DFT results

Within DFT (PBEsol), Cu1 Pd1 Sb2 in P-3m1, No. 164 is found to have a DOS within ~0.2 eV of E<sub>F</sub> of 0.394 states/eV per atom, a mean magnitude of the group velocity on the Fermi surface of 7.754 10⁵ m/s, an arithmetic mean of the Voigt and Reuss shear moduli of 31.72 GPa, an aggregate Young's modulus Y (VRH) of 86.45 GPa, an elastic constant C<sub>11</sub> of 140.4 GPa and an elastic constant C<sub>12</sub> of 97.10 GPa.

CaMg2In2N4 in Cm was studied in AK13, where its mean electronic dielectric constant ε<sub>∞</sub> equals 6.283 and its static refractive index n(0) averaged over directions equals 2.506.

Within r2SCAN+SOC, Ag4 Au1 in I4/m, No. 87 (P = 10 GPa) is found to have a DOS within ~0.2 eV of E<sub>F</sub> of 0.241 states/eV per atom.

Al4 As1 In1 N4 in R3m, No. 160 was studied in HSE06 hybrid DFT, where its frequency of the lowest Γ-point optical mode (negative values denote imaginary frequencies) equals 68.45 cm⁻¹.

Within DFT (PBEsol), Mg4InNbO8 in F-43m is found to have an ε<sub>s</sub> of 9.6.

Within EAM (force field), Heusler TiCo2Al in Fm-3m (+3.6% biaxial strain in the (001) plane) is found to have a frequency of the lowest Γ-point optical mode (negative values denote imaginary frequencies) of 163.8 cm⁻¹.

Ba4 Ca1 Se5 in I4/mmm, No. 139 (fixed Ba<sub>4</sub>CaTe<sub>5</sub> cell) was studied in HSE06 hybrid DFT, where its theoretical band gap equals 2.95 eV.

Al1 In2 Mg1 in I-4m2, No. 119 ((001)-plane biaxial strain: +1.5%) was studied in HSE06 hybrid DFT, where its frequency of the lowest Γ-point optical mode (negative values denote imaginary frequencies) equals 83.70 cm⁻¹.

Within rMS-RPBEl, Ag1 Sn2 Te3 in Immm, No. 71 (under uniaxial strain of +1% in the [010] direction) is found to have an average volume per atom of 29.0 Å³ per atom.

Within r2SCAN+D3(BJ), S4 Si3 Sn1 Te4 in P1, No. 1 is found to have a density of 3.832 g cm⁻³, a mean NN distance of 2.286 Å, a length of lattice vector a of 6.807 Å, a b-axis lattice constant of 7.562 Å, a c-axis length of 7.873 Å and a mean Si–neighbor distance (2 nearest neighbors) of 2.144 Å.

Ag1 Al1 Sc1 Zn1 in F-43m, No. 216 was studied in DFT (PBEsol), where its Debye temperature from elastic constants equals 324.4 K.

B1 GaN was studied in RPA@r2SCAN, where its energy relative to wurtzite equals 469.6 meV/atom.